First-principles data

Crystal	Symmetry	Case	Method	Remark	Result
the gas-phase dissociative ionization e⁻ + InMe2(nBu) → InMe2⁺ + nBu + 2 e⁻	-	-	B2GP-PLYP-D3(BJ)//ωB97X-D3(BJ)	not checked against measurements	thermochemical threshold energy at 0 K 8.30 eV
isolated neutral La atom	-	spin-polarized, lowest-energy state found	scalar-relativistic MP2	-	net number of unpaired spins 1
InGaZnO4	P2/m	Sn on Ga's site next to interstitial O, Ga and Zn ordered in rows, charge 0, spin 1/2, about C1 symmetry, nucleus: Zn with 5 O at 1.94 to 2.14 Å, 2.14 Å from the atom with the most spin, mean of 2 alike	r2SCAN on HSE06 geometries	this charge is never the stable one; the isotropic part lacks core polarization	isotropic ⁶⁷Zn hyperfine coupling a -20.9 MHz; axial ⁶⁷Zn hyperfine coupling b (A∥ = a + 2b) 0.92 MHz
the gas-phase dissociative electron attachment e⁻ + CoH(CO)4 → Co(CO)4 + H⁻	-	-	PBE0-D3(BJ)//ωB97X-D3(BJ)	not checked against measurements; the double hybrid and the other functionals disagree	thermochemical threshold energy at 0 K 1.85 eV
SiHF3/RhSi(011) (MnP-type, Si-terminated, axes b < a < c)	-	-	r2SCAN+rVV10//rev-vdW-DF2	the same calculation in rev-vdW-DF2 missed its lab check	adsorption energy (negative if bound) -0.31 eV; formation energy (against HF(g), SiH4(g) and H2(g)) -4.46 eV
aqueous conversion of [Sb(C2O4)(OH)(H2O)] (distorted seesaw, singlet, ligand bound by 2 carboxyl O) to [Sb(C2O4)(OH)] (trigonal pyramidal, singlet, ligand bound by 2 carboxyl O)	-	balanced by liquid water; ligand, in any protonation state: oxalate	LC-ωPBE-D3(BJ)/SMD//B3LYP-D4 with no outer waters	not checked against measurements	standard Gibbs energy change at 25 °C 7.4 kJ/mol
short-circuited capacitor of tetragonal P4mm PbZr0.5Ti0.5O3(001) with O-terminated RuO2(101) electrodes	-	11 cation planes thick, ending in PbO, ordered alloy, rutile RuO2 strained to fit the film, single domain	RPBE on r2SCAN+rVV10 geometries	not checked against measurements; the electrode is strained by up to 5.5%; an interface reacted	out-of-plane electric field in the film (negative if it opposes the polarization) -3.6 MV/cm
the reaction Al(N(CH3)2)(CH3)* → Al(CH3)* + N(CH3)2* on Al-terminated Al3Ta(110)	-	-	RPBE//rev-vdW-DF2	this method puts whole depositions too far uphill	reaction energy (each species adsorbed separately) 0.42 eV
HfZrO4	Pc	Zr-site vacancy (V_Zr), polar orthorhombic phase, Hf and Zr in alternate (001) planes, charge -1, spin 1/2, about C1 symmetry, nucleus: O with 2 Hf at 2.15 to 2.22 Å and 2 Zr at 2.16 to 2.32 Å, 2.48 Å from the atom with the most spin	PBEsol on HSE06 geometries	the state is in doubt	isotropic ¹⁷O hyperfine coupling a -1.09 MHz; axial ¹⁷O hyperfine coupling b (A∥ = a + 2b) -5.27 MHz; quadrupole coupling eQVzz/h of ¹⁷O -1.00 MHz; net spin on the atom (in its Voronoi cell) 0.032 electrons
wurtzite GaN alloyed with Lu at 8.33% of the cation sites	-	film orientation (0001), biaxial strain +2%, one Ga44Lu4N48 SQS, switching path: uniform, via layered hexagonal	HSE06 on r2SCAN+rVV10 geometries	-	computed band gap (at the transition state) 2.8 eV
trigonal YOF	-	W replacing Y (W_Y)	HSE06	-	distance from the W atom to its nearest neighbour, O (charge -1) 1.93 Å; displacement of the W atom from the lattice site (charge -1) 0.98 Å; distance from the W atom to its nearest neighbour, O (charge -2) 2.04 Å; displacement of the W atom from the lattice site (charge -2) 1.02 Å
non-crystalline In–Ga–Zn oxide with [In]:[Ga]:[Zn] = 1:3:2	-	O atom (bonded to 3 Ga; 3.29 Å from the defect) at interstitial H (charge -1; as a hydroxyl; nearest metals Ga at 2.5 Å, Zn at 2.5 Å, Ga at 2.6 Å, In at 3.0 Å and Zn at 3.4 Å)	r2SCAN	not checked against measurements; a learned potential made the glass; metals trap two of the electrons, and in HSE06 such forms are almost never as stable as charge +1; without the cell's charged background, about 0.2 eV higher per unit of positive charge; with the core hole its sign may differ	initial-state O 1s binding-energy shift (relative to its element's mean in the defect-free film) 0.58 eV; initial-state O 1s binding-energy shift (relative to the same atom without the defect) 0.00 eV
hexagonal La2O3	P-3m1	Si on La's site next to interstitial H, in its lowest form at each charge	r2SCAN	not checked against measurements	lowest principal value of the elastic dipole (positive if it expands the crystal) (charge -2, Fermi level at the valence band top) 1.6 eV; middle principal value of the elastic dipole (positive if it expands the crystal) (charge -2, Fermi level at the valence band top) 6.0 eV; highest principal value of the elastic dipole (positive if it expands the crystal) (charge -2, Fermi level at the valence band top) 11.1 eV
surface step HI* + O* → OH* + I* over Al/Ni-terminated NiAl(110)	-	-	harmonic transition-state theory on optB88-vdW//rev-vdW-DF2	the same calculation in rev-vdW-DF2 missed its lab check on barriers; no saddle, as the path falls straight to the products	log10 of the forward rate constant in s⁻¹ (200 °C, per site at unit coverages) 11.3; log10 of the forward rate constant in s⁻¹ (300 °C, per site at unit coverages) 11.3; log10 of the forward rate constant in s⁻¹ (400 °C, per site at unit coverages) 11.3; log10 of the backward rate constant in s⁻¹ (300 °C, per site at unit coverages) 3.9
MgO	Fm-3m	Li on Mg's site, in its lowest form at each charge	HSEsol	the supercell may bias an open shell's anisotropy; not checked against measurements	lowest principal value of the elastic dipole (positive if it expands the crystal) (charge 0) -0.2 eV; middle principal value of the elastic dipole (positive if it expands the crystal) (charge 0) -0.2 eV; highest principal value of the elastic dipole (positive if it expands the crystal) (charge 0) 0.5 eV
amorphous In-Ga-Zn oxide (In:Ga:Zn = 3:1:1)	-	H atom (neighbours In at 1.91 Å (which has 5 O), In at 1.98 Å (5 O), In at 2.38 Å (5 O); nearest O at 2.73 and 2.79 Å) at an O vacancy holding one H (charge +1; as H on metal; the missing O was bonded to 3 In; nearest metals In at 2.0 Å, In at 2.1 Å, In at 2.2 Å, In at 3.2 Å and Ga at 3.6 Å)	HSE06 on r2SCAN geometries	such values missed their lab check, which had only other elements; a learned potential made the glass	quadrupole coupling C_Q of ²H 0.046 MHz; field-gradient asymmetry η 0.70